Computed values

La4RhSb [C2/c]; r²SCAN; volume-normalized absorption cross section of a small nanosphere in water (400–700 nm) 18 μm²/μm³; volume-normalized absorption cross section of a small nanosphere in water (700–1350 nm) 5.7 μm²/μm³